tetragonal zinc indium tin antimonide (ZnIn₂SnSb₄) (No. 121), (102) facet by r2SCAN+rVV10 -> ionization potential (IP) 4.69 eV
orthorhombic BaS₃Te (No. 62) by r²SCAN -> electronic contribution to the dielectric constant from r2SCAN 5.93
tetragonal Ga₄Sb₂SnTe (No. 121) by r²SCAN -> magnetization M 0.00 Bohr magnetons per atom
triclinic strontium zirconium tungsten oxide (Sr₈Zr₇WO₂₄) (No. 2), (11̄0) facet by r²SCAN -> γ_surf 1.33 J m-2
Cd4TeSe3 (P-43m) by DD-r2SCANH with spin-orbit coupling -> calculated energy band gap 1.55 eV
Zr8In4CN3 (P-3m1) by r²SCAN -> heat of formation -1.13 eV/atom
Ruddlesden-Popper O₄Sr₂Ti by r²SCAN -> ρ 5.01 g cm⁻³, formation energy ΔE_cp relative to the most competing phases -11 meV/atom, crystal binding energy relative to isolated atoms 6.15 eV/atom; vs experiment: density = 4.7 g/cm³
Sc2MgN (P63/mmc) by r²SCAN -> average volume per atom 17.8 Å^3/atom